ordered Sn0.75Ge0.25O (space group P21), -1% biaxial strain in the (010) plane / rev-vdW-DF2 / length of lattice vector a 3.825 Å / unit-cell edge length b 11.79 Å / c-axis lattice parameter 6.346 Å / mass density 5.716 g/cm3 / average nearest-neighbor distance 2.046 Å / shortest Ge–neighbor distance in the first coordination shell 1.934 Å
SnS2, freestanding sheet / DFT (PBE) / ionisation energy 6.82 eV
ZrN (space group P63/mmc) / PET-MAD-S 1.6 (machine-learned potential) / Hill shear modulus 166.0 GPa / polycrystalline Young's modulus (Hill) 405.3 GPa / c11 475.6 GPa / c12 112.0 GPa / c13 120.0 GPa / c33 524.0 GPa [experiment: ZrN (NaCl type, Fm-3m): shear modulus = 159 GPa; ZrN (fcc, Fm-3m): Young's modulus = 510 GPa]
GaAl2As3 (space group P3m1), -1% biaxial strain in the (11-20) plane / DFT (PBEsol) / strain energy per atom 2.163 meV atom⁻¹ / ⟨σ∥⟩ (tension positive) -1.507 GPa
ordered Ga0.75Al0.25Sb (space group Cc) / DFT (PBEsol) / formation energy -0.12 eV atom⁻¹
CaNiO2 (space group R-3m) / DFT (PBE) / mass density 4.790 g/cm3 / average nearest-neighbor distance 2.211 Å / length of lattice vector a 3.248 Å / c-axis lattice parameter 14.89 Å / mean distance d_avg of the 6 nearest atoms from the Ca site 2.335 Å
PbHgSTe (space group R3m) / DFT (PBEsol) (remark: doubtful: it includes the strain energy of another functional's geometry) / formation energy -0.12 eV atom⁻¹
SnZrSe2Te2, sheet / DFT (PBE) / average nearest-neighbor distance 2.770 Å / thickness d from the bottommost to the topmost atom 3.449 Å / length of lattice vector a 3.893 Å / unit-cell edge length b 7.041 Å / mean distance d_avg of the 6 nearest atoms from the Sn site 2.908 Å
ordered Ga0.5Al0.5N (space group Pmn21), -2.4% uniaxial strain along [100] / DFT (PBE) / length of lattice vector a 3.096 Å / unit-cell edge length b 5.534 Å / c-axis lattice parameter 5.156 Å / mass density 4.689 g/cm3 / average nearest-neighbor distance 1.907 Å / shortest Al–neighbor distance in the first coordination shell 1.893 Å
Li4Fe3CoO8 (space group R-3m), +1% uniaxial strain along [0001] / PET-OMat-S (machine-learned potential) / average volume per atom 9.2 Å^3/atom
SiC (space group P-6m2) / GFN1-xTB (tight binding) / electronic density of states near the Fermi level (within about 0.2 eV) 0.404 states/eV per atom / Fermi-surface average of vF 5.699 10⁵ m/s / ΔE relative to R3m 1361 meV atom⁻¹
AsP, freestanding sheet / DFT (r2SCAN) / ionisation energy 4.69 eV
ordered Sc0.5Al0.5N (space group P3m1) / DFT (PBE) / minimum optical phonon frequency ω_min at the Γ point (imaginary modes negative) 201.9 cm^-1 / mean electronic dielectric constant ε∞ 5.877
BC2N (space group Pmm2) / HSE06@PBE / computed bandgap energy 2.83 eV [experiment: BC2N (phase not stated): band gap = 2.0 eV]
ordered In0.75Ga0.25As0.25Sb0.75 (space group Pmm2), +5.4% shear strain between [100] and [010] / PW91 / strain energy per atom 4.567 meV atom⁻¹ / shear stress σs 0.832 GPa
TiVO4 (space group I-4m2), at 4 GPa / DFT (PBEsol) / net spin moment 0.15 μ_B/atom